Compound & Symmetry & Theory & Result \\
\hline
LaYAg2 & P4/mmm & PET-OMat-S (machine-learned potential) & shear modulus (Hill average) 20.40 GPa; Young's modulus (Hill average) 54.60 GPa; elastic constant C11 75.77 GPa; elastic constant C12 44.44 GPa; elastic constant C13 45.75 GPa; elastic constant C33 83.91 GPa \\
Ca$_9$Sn$_3$O$_2$ & #164 & r2SCAN+D3(BJ)-ATM & theoretical widest gap near the Fermi level 0.318 eV; theoretical gap between filled and empty levels 0.318 eV \\